{"compound": "Rh5Zn", "space_group": "C2/m", "method": "r2SCAN meta-GGA", "mean Bader basin volume (Rh) [Å³]": 14.3, "mean Bader basin volume (Zn) [Å³]": 10.3}
{"compound": "C13H19N3O2", "space_group": "P21", "method": "r2SCAN+rVV10", "electrons per atom (filled shells, C 2p)": 2.8, "band centre from the valence band top (filled shells, C 2p) [eV]": -4.97, "electrons per atom (filled shells, H 1s)": 0.7, "band centre from the valence band top (filled shells, H 1s) [eV]": -5.03, "electrons per atom (filled shells, O 2p)": 4.5, "band centre from the valence band top (filled shells, O 2p) [eV]": -3.86}
{"compound": "BaNpHfO6", "space_group": "P-31c", "method": "r2SCAN+U", "volume [Å³ per atom]": 17.1}
{"compound": "SrBi2As2", "space_group": "R-3m", "method": "r2SCAN+rVV10", "interband ε2 (3 eV)": 16, "interband ε2 (5 eV)": 7.1}